First-principles data

| compound | space group | method | atomic volume [Å³ per atom] |
|---|---|---|---|
| As2 Bi4 S3 | C2/m, monoclinic | r2SCAN+rVV10 | 27 |
| Cu1 In3 Te5 | P6_3/mmc, hexagonal | r2SCAN+rVV10 | 30 |